Mn2Co4GaGe (#166) was studied in DFT (r2SCAN), where its net moment equals 1.16 μB per atom.

Within DFT (r2SCAN), hexagonal antiperovskite NaBa3N (remark: the magnetic order is undecided) is found to have a net moment of 0.09 μB per atom.

Within hybrid DFT (HSE06), Hf2(CN2)N2 (#164) is found to have a net moment of 0.00 μB per atom.

Sr2MnHfO6 (#87) was studied in r2SCAN+U, where its net moment equals 0.00 μB per atom.

Nb3Al (#194) was studied in DFT (r2SCAN), where its net moment equals 0.00 μB per atom.

Within hybrid DFT (HSE06), In2Ge2O7 (#12) is found to have a net moment of 0.00 μB per atom.

CeAu2Al2 (P4/nmm) was studied in DFT (r2SCAN), where its net moment equals 0.00 μB per atom.

Within DFT (r2SCAN), NdBiO2Cl2 (P4mm) (remark: 4f moments left out) is found to have a net moment of 0.00 μB per atom.

Within DFT (r2SCAN), AlSiS (#166) is found to have a net moment of 0.00 μB per atom.

Within r2SCAN+U, Zn2Pd3O8 (#12) is found to have a net moment of 0.00 μB per atom.

Within DFT (r2SCAN), Cu2CdSiTe3S (#8) is found to have a net moment of 0.00 μB per atom.

NbMo (#65) was studied in DFT (r2SCAN), where its net moment equals 0.00 μB per atom.

KCu3Te3 (#148) was studied in hybrid DFT (HSE06), where its net moment equals 0.00 μB per atom.

TiW2Si6 (#21) was studied in DFT (r2SCAN), where its net moment equals 0.00 μB per atom.

Within DFT (r2SCAN), Ba3Nb16O23 (#65) is found to have a net moment of 0.00 μB per atom.

Hf3GaO (Cmcm) was studied in DFT (PBEsol), where its net moment equals 0.00 μB per atom.

In2GaP3 (I-4m2) was studied in DFT (r2SCAN), where its net moment equals 0.00 μB per atom.

Within r2SCAN+U, Mg2MoO4 (#91) is found to have a net moment of 0.00 μB per atom.

Mn8Ir (I4/mmm) was studied in DFT (r2SCAN), where its net moment equals 0.00 μB per atom.

Within r2SCAN+rVV10, CaSn2As2 (#166) is found to have a net moment of 0.00 μB per atom.

Within hybrid DFT (HSE06), dolomite (CaMg(CO3)2) is found to have a net moment of 0.00 μB per atom.

Within DFT (PBEsol), Al3Se4 (#215) is found to have a net moment of 0.00 μB per atom.

Ag2HgSiO4 (#42) was studied in DFT (r2SCAN), where its net moment equals 0.00 μB per atom.

NaSn4S8 (C2/m) was studied in r2SCAN+rVV10, where its net moment equals 0.00 μB per atom.

Within OFR2, Fe3Co4Ge (#123) is found to have a net moment of 1.86 μB per atom.

CsNdCdTe3 (#63) was studied in r2SCAN+rVV10 (remark: 4f moments left out), where its net moment equals 0.00 μB per atom.

Al5As3Se3 (Cm) was studied in hybrid DFT (HSE06), where its net moment equals 0.00 μB per atom.

γ-LiFeO2 (#141) was studied in r2SCAN+U, where its net moment equals 0.00 μB per atom.

Within DFT (r2SCAN), Sr3Ir2O7 (#13) is found to have a net moment of 0.00 μB per atom.

Within DFT (r2SCAN), Na3VO4 (#121) is found to have a net moment of 0.00 μB per atom.

SnS2 (#43) was studied in HSE06+D3, where its net moment equals 0.00 μB per atom.

BaAgBiSe3 (Cmcm) was studied in hybrid DFT (HSE06), where its net moment equals 0.00 μB per atom.